DFT-r2SCAN run on TiNbGe2Si2 [C2, #5], uniaxial strain ∥ [010]: -0.8% finished: lattice constant a = 4.902 Å, lattice constant b = 8.446 Å, lattice constant c = 4.999 Å, density = 6.295 g/cm³, mean distance to the nearest neighbour = 2.583 Å, shortest distance from Ti to its first shell of neighbours = 2.608 Å
DFT-PBEsol run on L12 PtNi3 [Pm-3m, #221], (111) in-plane biaxial strain of +2% finished: volume = 12.0 Å³/atom
M08-HX run on Au3TaS3Te [R3m, #160] finished: calculated smallest direct gap = 4.455 eV
evGW@r2SCAN run on In5AlGa2PAs7 [Pm], -1.5% biaxial strain in the (100) plane finished: calculated band gap = 0.89 eV
DFT-HSE06 run on Hf3Nb3Pt2 [Pmm2], -4.5% uniaxial strain along [010], other dimensions held finished: calculated band gap = 0.00 eV
DFT-HSE06 run on Ti4MoGa [P4/mcc, #124] finished: energy of formation = -0.01 eV/atom
DD-r2SCANH run on C15H10O2 [P-1, #2], under 1 GPa pressure finished: calculated smallest direct gap = 3.277 eV
rigid-ion Morse (force field) run on NiAs-type BaO, (10-10) in-plane biaxial strain of -2% finished: volume = 20.5 Å³/atom
SCAN0 run on NaGdO2 [R-3m, #166] finished: net moment = 1.75 μB/atom
PET-OMat-S (machine-learned potential) run on Cs2Mg2Zn6As3P3 [C2, #5], C2 atomic arrangement with 67% mixed pairs finished: energy relative to the C2 order with 73% unlike pairs = -0.041 meV/atom
DFT (LDA) run on Cu2ZnGaTe4 [Ama2, #40] (remark: doubtful: it includes the strain energy of another functional's geometry) finished: energy relative to the I-42m order = 7.081 meV/atom
r2SCAN+D3(BJ)+SOC run on Nb4W5 [I4/mmm, #139] finished: volume = 16.5 Å³/atom
r2SCAN+D3(BJ) run on Sn3S3Se2Te [P3m1, #156] finished: lattice constant a = 3.779 Å, lattice constant c = 18.60 Å, density = 5.327 g/cm³, mean distance to the nearest neighbour = 2.669 Å, shortest distance from Te to its first shell of neighbours = 2.894 Å, longest distance from Te to its first shell of neighbours = 2.894 Å
r2SCAN+rVV10 run on Ba4Zr3TiO12 [P4/mmm], at 4 GPa finished: mean electron mass = 0.76 m_e
rev-vdW-DF2 run on V3Ti2Se7Te3 [P3m1, #156] finished: density of states within about 0.4 eV of the Fermi level = 0.672 states/eV per atom, spin polarisation near the Fermi level = 25.04 %, largest spin moment on one atom = 1.119 μB
r2SCAN+D3(BJ) run on AlGa3N2As2 [R3m, #160] finished: density of states within about 0.2 eV of the Fermi level = 0.107 states/eV per atom